Simulation summary

Mo self-diffusion along the coincidence interface of Mo(110) with Ru(0001), matched at 15:16 surface cells, rotated by 24.7°, Ru strained by 3% and 0.9% by GGA-PBEsol (remark: the same calculation in r2SCAN missed its lab check; an idealized interface; metastable, as the host can rebuild around the defect) -> self-interstitial formation energy in Mo 2.83 eV
short-circuited RuO2(100)/AlN(0001)/RuO2(100) capacitor with a wurtzite film and O-terminated electrodes, 8 cation planes thick, rutile RuO2 strained to fit the film, single domain by LDA on r2SCAN+rVV10 geometries (remark: the same calculation in HSE06 missed its lab check; an electrode reconstructed; an interface reacted) -> n-type SBH (polarization away from the interface) 3.25 eV, n-type SBH (polarization into the interface) 1.93 eV, p-type Schottky barrier with polarisation pointing away from the interface 1.03 eV, hole SBH at the interface on the head side of the polarization vector 2.35 eV
2D MoS2 (one monolayer thick) after swapping 11.5 S atoms per square nanometre for Cl, 1.40 nm² cell by r2SCAN+rVV10 (remark: from a provisional projection) -> average ICOHP of the Cl-Mo bonds for added Cl coordinated to 3 Mo -2.28 eV, mean BO(Cl–Mo) by ICOBI, added Cl bonded to 3 Mo 0.33
alpha-Al2O3 [No. 167], oxygen-site silicon (Si_O) by DD-RSH-CAM -> nearest-neighbour Si–O distance, charge state +2 1.73 angstrom, Si off-site displacement, q = +2 1.10 angstrom, nearest-neighbour Si–O distance, charge state +1 1.78 angstrom, Si off-site displacement, q = +1 0.86 angstrom, nearest-neighbour Si–O distance, charge state 0 1.91 angstrom, Si off-site displacement, q = 0 0.70 angstrom